{"compound": "monoclinic Ag2NiPdO4", "space_group": "P2/m", "method": "r²SCAN+U", "elastic constant (C46) [GPa]": -1.0}
{"compound": "triclinic CaH4As2O8", "space_group": "P-1", "method": "r²SCAN", "elastic constant (C11) [GPa]": 93.5, "elastic constant (C12) [GPa]": 27.8, "elastic constant (C13) [GPa]": 40.1, "elastic constant (C22) [GPa]": 72.0, "elastic constant (C23) [GPa]": 29.5, "elastic constant (C33) [GPa]": 73.2}
{"compound": "hexagonal Na2LiBi", "space_group": "P63/mmc", "method": "r²SCAN+rVV10", "mean Bader basin volume (Na) [Å³]": 11.6, "mean Bader basin volume (Li) [Å³]": 4.8, "mean Bader basin volume (Bi) [Å³]": 79.5}
{"compound": "CaFe2Ga9", "space_group": "P6/mmm", "method": "r²SCAN", "magnetic moment [μB per atom]": 0.00}
{"compound": "monoclinic SrPt2AlSn", "space_group": "P21/m", "method": "r²SCAN", "nearest neighbours (Pt–Al) [Å]": 2.55, "nearest neighbours (Pt–Sn) [Å]": 2.66, "nearest neighbours (Sr–Pt) [Å]": 3.31}
{"compound": "tetragonal LuHfH4", "space_group": "P4/mmm", "method": "r²SCAN", "mean interband ε2 from 800 to 2500 nm": 20}
{"compound": "trigonal CaGeWO6", "space_group": "P-31c", "method": "r²SCAN", "mean Bader charge (Ca) [e]": 1.69, "mean Bader charge (Ge) [e]": 2.55, "mean Bader charge (W) [e]": 3.15, "mean Bader charge (O) [e]": -1.23}
{"compound": "monoclinic CrVCl4", "space_group": "C2/c", "method": "HSE06", "calculated least direct gap [eV]": 3.20}
{"compound": "KAu3S2", "space_group": "P-3m1", "method": "r²SCAN+rVV10", "electrons per atom (filled shells, K 3p)": 6.0, "band centre from the valence band top (filled shells, K 3p) [eV]": -14.46, "electrons per atom (filled shells, Au 5d)": 9.6, "band centre from the valence band top (filled shells, Au 5d) [eV]": -3.85, "electrons per atom (filled shells, S 3p)": 4.7, "band centre from the valence band top (filled shells, S 3p) [eV]": -3.82}
{"compound": "Sr6MnN5", "space_group": "P63/mcm", "method": "r²SCAN shifted to the HSE06 gap", "calculated onset above band gap [eV]": 0.08, "onset of direct absorption at 10 per μm [eV]": 2.31, "direct absorption at 589 nm [per μm]": 6.5, "efficiency of an ideal solar cell 0.5 μm thick by direct absorption [%]": 23.1}
{"compound": "orthorhombic Sr3CaCu4O8", "space_group": "Pmmm", "method": "r²SCAN", "bulk modulus [GPa]": 127}
{"compound": "Na3SbO(PO4)2", "space_group": "P212121", "method": "r²SCAN", "electron effective mass [electron masses]": 0.89}
{"compound": "Ba2GdBiO6", "space_group": "C2/m", "method": "r²SCAN", "mean Bader charge (Ba) [e]": 1.59, "mean Bader charge (Gd) [e]": 2.13, "mean Bader charge (Bi) [e]": 2.59, "mean Bader charge (O) [e]": -1.32}
{"compound": "rhombohedral Y2Te3", "space_group": "R-3", "method": "r²SCAN+rVV10", "energy above hull [meV/atom]": 24, "cohesive energy [eV/atom]": 4.90, "density [g/cm³]": 5.24, "formation energy with spin-orbit coupling [eV/atom]": -1.651}
{"compound": "monoclinic Pd7InBi2As2", "space_group": "C2/m", "method": "r²SCAN", "states at Fermi level with spin-orbit coupling [per eV per atom]": 0.39}
{"compound": "tetragonal Ta2WRu5B2", "space_group": "P4/mbm", "method": "r²SCAN", "states at the Fermi level [per eV per atom]": 0.23}